Computed values

Th3CoBe2Al3 in P-62m | r²SCAN | density ρ: 8.05 g/cm3 | signed distance to the hull of all other phases (positive above): 56 meV/atom | cohesive energy of the solid: 4.84 eV/atom | DOS at the Fermi level: 0.68 per eV per atom